Computed values

crystal & space group & case & functional & result \\
\hline
ZnP4 & P21/c & on the lattice of CdP4 & revTPSS & calculated VBM–CBM gap 0.66 eV \\
SnReS$_2$Se$_2$ & P3m1 & (0001) in-plane biaxial strain of +0.5% & PBE+D3(BJ) & DOS near E$_F$ (about ±0.2 eV) 0.440 states/eV per atom; strain energy 0.449 meV/atom; average of the two in-plane principal stresses (tension taken as positive) 0.948 GPa \\